Computed values

## SrAs(10-10) surface [P-62m, No. 189], 21.4 Å film
PBEsol results
nearest-neighbor distance averaged over all atoms: 2.826 Å
film thickness measured between the outermost atomic centers: 19.00 Å
minimum nearest-neighbour distance: 2.509 Å

## CdBrI [P3m1], sheet, 2 layers
PBE+D3(BJ) results
nearest-neighbor distance averaged over all atoms: 2.882 Å
geometric thickness (center to center of the outermost atoms): 9.897 Å
mean interlayer distance: 6.581 Å

## chromium tantalate (CrTaO4) [Cmmm, No. 65], (010) surface plane, 6.6 Å film
PBEsol results
nearest-neighbor distance averaged over all atoms: 1.917 Å
film thickness measured between the outermost atomic centers: 5.931 Å
minimum nearest-neighbour distance: 1.866 Å

## Pt2Ga3(0001) surface [P-3m1, No. 164], 10.5 Å film
PBEsol results
nearest-neighbor distance averaged over all atoms: 2.556 Å
film thickness measured between the outermost atomic centers: 8.776 Å
minimum nearest-neighbour distance: 2.513 Å

## β-indium monoselenide, two-dimensional structure, 2 layers
PBE+D3(BJ) results
nearest-neighbor distance averaged over all atoms: 2.655 Å
geometric thickness (center to center of the outermost atoms): 13.77 Å
mean interlayer distance: 8.392 Å

## HfO2 [P42/nmc], (100) surface, 9.0 Å film
PBE results
nearest-neighbor distance averaged over all atoms: 2.071 Å
film thickness measured between the outermost atomic centers: 7.367 Å
minimum nearest-neighbour distance: 2.019 Å

## TiMoC2(11-20) surface [R-3m, No. 166], 7.6 Å film
r2SCAN results
nearest-neighbor distance averaged over all atoms: 2.086 Å
film thickness measured between the outermost atomic centers: 6.177 Å
minimum nearest-neighbour distance: 2.007 Å

## LiIr(11-20) surface [P-6m2, No. 187], 7.9 Å film
PBEsol results
nearest-neighbor distance averaged over all atoms: 2.557 Å
film thickness measured between the outermost atomic centers: 7.276 Å
minimum nearest-neighbour distance: 2.472 Å